First-principles data

Calculations on a matlockite-type BaFI(1 0 0) slab (6.9 Å thick) with HSE06 hybrid DFT yield an electron affinity χ of 1.4 eV. Calculations on a SrRuPF(1 0 0) slab [P4/nmm, tetragonal] (4.0 Å thick) with HISS yield a calculated electronic band gap of 0.6 eV. With DFT (PBEsol), we obtain for the (001) surface of Nb4SbSe8 [F-43m] (15.8 Å film) an electron work function of 4.7 eV. Calculations on MgLaSn [I4/mmm] with MS-B86bl (remark: doubtful: the average over energy may be far from the value at the Fermi level itself, and can even change the other way) yield an average DOS within approximately ±0.4 eV of the Fermi level of 0.499 states/eV per atom. With HSE06 hybrid DFT, we obtain for a neutral Ga self-interstitial in ScCu₃Ga₂ [P6₃/mmc, hexagonal] (36-atom host supercell, chemical potentials taken from the elemental phases) (remark: doubtful: it includes the strain energy of another functional's geometry) an E_f of 1.1 eV. Calculations on In₆AlP₆Sb [R3m, rhombohedral] with r2SCAN+D3(BJ)-ATM yield a calculated E_gap (HOMO-LUMO) of 0.000 eV. With SCAN+rVV10, we obtain for Mg₃ScAlSiO₈ [Cm, monoclinic] (remark: doubtful: it includes the strain energy of another functional's geometry) a heat of formation of -3.2 eV/atom. With PET-OMat-S (machine-learned potential), we obtain for Ta₂MnFe [Fm-3m, cubic] a longitudinal sound speed in the polycrystalline material of 4.771 km s⁻¹, a transverse acoustic velocity v_T in polycrystalline form of 2.357 km s⁻¹ and a Debye temperature from elastic constants of 324.1 K. With DFT-LDA, we obtain for Ca at the Ba position in BaLaZn₄ [P6/mmm, hexagonal] (25% Ca doping) an average DOS within approximately ±0.4 eV of the Fermi level of 0.758 states/eV per atom. With HSE06 hybrid DFT, we obtain for TiAlV2C4 [C2/m] a calculated electronic band gap of 0.0 eV. With HSE06+D3(BJ), we obtain for Hf₂SiAsTe₂ [P-4m2, tetragonal] an average DOS within approximately ±0.2 eV of the Fermi level of 0.193 states/eV per atom. Calculations on neutral I on the Te site in CoTeI [Pmmn, orthorhombic] (24-atom host supercell, chemical potentials taken from the elemental phases) with DFT-LDA (remark: doubtful: it includes the strain energy of another functional's geometry) yield an E_f of -0.5 eV. Calculations on a HfFePtAl(1 1 0) slab [F-43m, cubic] (4.4 Å thick) with mBEEF yield a magnetization M of 0.4 μB/atom. Calculations on Sn at the Ga position (5-fold site) in SrPtCuGa₂ [Cmme, orthorhombic] (substitution level 1/12) with r2SCAN meta-GGA yield a ΔE_sub of -0.1 eV. With DFT (PBEsol), we obtain for MgSc₅Ni₄ [P4/mmm, tetragonal] a C33 of 103.3 GPa, a C44 of 49.33 GPa, a Voigt-Reuss-Hill Poisson ratio ν_VRH of 0.291, a longitudinal sound speed in the polycrystalline material of 5.485 km s⁻¹, a transverse acoustic velocity v_T in polycrystalline form of 2.979 km s⁻¹ and a Debye temperature from elastic constants of 386.4 K. Calculations on Ag₂SbAsSe₂ [Pmn2₁, orthorhombic] with DFT (PBEsol) yield a calculated electronic band gap of 0.0 eV.